InSb₂Ga₆Al₃P₁₂ (space group C2) by r²SCAN (remark: doubtful: the cell and its end members may not have kept one structure) -> mixing energy relative to InGa₂AlP₄ and SbGa₂AlP₄ in the Amm2 structure 13.07 meV atom⁻¹